Crystal & Case & Theory & Remark & Log10 of the uptake rate on oxidised Cu over that on SiO2 (150 °C) & Log10 of the uptake rate on oxidised Cu over that on SiO2 (250 °C) & Log10 of the uptake rate on oxidised Cu over that on SiO2 (350 °C) \\
\hline
natively oxidized Cu (modeled by Cu2O(100), 5.6 μ-OH/nm²) vs amorphous SiO2 (4.1 OH/nm²) & initial uptake of bis(tert-butylimido)bis(dimethylamido)molybdenum with no inhibitor, P_prec = 10 Pa & transition-state theory on HSE06-D3(BJ)//r2SCAN+rVV10 (no better than guessing on published processes) & r2SCAN+rVV10 missed its lab check on sticking probabilities; first steps on ideal surfaces, not a film's selectivity; one patch of a glass that a learned potential made; the slab has a lower form; this approach missed its lab check on selectivity; uptake on SiO2 may be too high & 0.0 & -0.3 & -1.6 \\